First-principles data

When the etch step (*Si)SiH(OH)2 → *SiH + Si(OH)2(g) (Si(OH)2 leaving) on Si(111) with a full layer of H, one on each top Si atom (periodic surface cell, 1.15 nm² in area) is calculated with r²SCAN+rVV10, the Si-H separation at the saddle point (bond formed in the reaction) is 1.70 Å, the Si-H separation at the saddle point (bond broken in the reaction) is 1.79 Å, the r‡(Si-Si), bond cleaved in the reaction is 2.34 Å and the lower bound on the barrier's imaginary frequency along the reaction coordinate at the transition state is 266 cm^-1.
When the reaction O-SiH(NMe2)2* → O-SiH2(NMe2)* + MeN=CH2 (β-hydride elimination; following O-H* + SiH(NMe2)3 → O-SiH(NMe2)2* + HNMe2; the grafted Si is bonded to one O of the surface) on alpha-cristobalite SiO₂ (101) surface, single silanol coverage 4.9 /nm² (slab model with a 1.63 nm² lateral cell) is calculated with r²SCAN+rVV10, the d(Si–H) at the TS (bond formed) is 1.63 Å, the TS bond length of the C–H bond that is cleaved is 1.45 Å, the TS bond length of the Si–N bond that is cleaved is 2.22 Å and the lower bound on the size of the imaginary frequency along the reaction coordinate at the TS is 523 cm^-1.